First-principles data

r2SCAN gives Li3AlGe [R3m] a magnetic moment per atom of 0.0 μB per atom.
r2SCAN gives ZrMnCoNi [F-43m] a magnetic moment per atom of 1.5 μB per atom.
r2SCAN+rVV10 predicts that CaGeSe$_{2}$ [Pm] has a magnetic moment per atom of 0.0 μB per atom.
r2SCAN gives CaPt$_{2}$Ga$_{7}$ [I4/mmm] a magnetic moment per atom of 0.0 μB per atom.
r2SCAN gives LiCu$_{3}$Ga$_{2}$ [P-3m1] a magnetic moment per atom of 0.0 μB per atom.
r2SCAN+rVV10 gives La$_{4}$N$_{2}$S$_{3}$ [Pnnm] a magnetic moment per atom of 0.0 μB per atom.
r2SCAN gives Mg$_{3}$Hg$_{4}$Sn [P4/mmm] a magnetic moment per atom of 0.0 μB per atom.
r2SCAN gives Nb$_{3}$In [Pm-3n] a magnetic moment per atom of 0.0 μB per atom.
HSE06 predicts that K3Na(SO4)2 [P-3m1] has a magnetic moment per atom of 0.0 μB per atom.
r2SCAN predicts that AgMgAuO$_{4}$ [Imma] has a magnetic moment per atom of 0.0 μB per atom.
r2SCAN predicts that pseudowollastonite-type BaGeO$_{3}$ [C2/c] has a magnetic moment per atom of 0.0 μB per atom.
rev-vdW-DF2 gives ZrBrCl2 [Cmcm] a magnetic moment per atom of 0.0 μB per atom.
PBEsol predicts that Ga$_{2}$SnO$_{4}$ [Ama2] has a magnetic moment per atom of 0.0 μB per atom.
r2SCAN predicts that Pd$_{5}$CdSe [P4/mmm] has a magnetic moment per atom of 0.0 μB per atom.
r2SCAN+rVV10 predicts that Na$_{2}$Zn [Pnma] has a magnetic moment per atom of 0.0 μB per atom.
r2SCAN+rVV10 gives Rb$_{3}$TaO$_{4}$ [Cmc2$_{1}$] a magnetic moment per atom of 0.0 μB per atom.
r2SCAN+rVV10 predicts that I$_{3}$Cl [Pmmn] has a magnetic moment per atom of 0.0 μB per atom.
r2SCAN+rVV10 gives HfS2I2 [C2/m] a magnetic moment per atom of 0.0 μB per atom.
r2SCAN predicts that RhReSb$_{2}$Te$_{2}$ [P2$_{1}$] has a magnetic moment per atom of 0.0 μB per atom.
r2SCAN+rVV10 gives TiCu$_{2}$Si$_{2}$ [I4/mmm] a magnetic moment per atom of 0.0 μB per atom.
r2SCAN+rVV10 gives SnS [R3m] a magnetic moment per atom of 0.0 μB per atom.
r2SCAN+rVV10 predicts that Li2Y2S3 [R-3m] has a magnetic moment per atom of 0.0 μB per atom.
r2SCAN predicts that SrPt$_{3}$Si$_{2}$ [P6/mmm] has a magnetic moment per atom of 0.0 μB per atom.
r2SCAN+rVV10 predicts that CsLi$_{2}$Cl$_{3}$ [Cmcm] has a magnetic moment per atom of 0.0 μB per atom.
r2SCAN predicts that Pb$_{3}$MgO$_{4}$ [P6$_{3}$/m] has a magnetic moment per atom of 0.0 μB per atom.
r2SCAN predicts that NaC$_{8}$ [P6/mmm] has a magnetic moment per atom of 0.0 μB per atom.
r2SCAN predicts that Ca2GaGe3 [P63/mmc] has a magnetic moment per atom of 0.0 μB per atom.
r2SCAN+rVV10 gives Cd(NO$_{3}$)Br [P2$_{1}$] a magnetic moment per atom of 0.0 μB per atom.
r2SCAN predicts that Ti$_{3}$SiN$_{2}$ [P-3m1] has a magnetic moment per atom of 0.0 μB per atom.
PBE gives ReGa$_{3}$ [P6$_{3}$/m] a magnetic moment per atom of 0.0 μB per atom.
r2SCAN+rVV10 gives Zr$_{2}$AsTe$_{2}$ [R-3m] a magnetic moment per atom of 0.0 μB per atom.
r2SCAN+rVV10 gives Sc$_{3}$Pd$_{2}$Bi$_{3}$ [P3m1] a magnetic moment per atom of 0.0 μB per atom.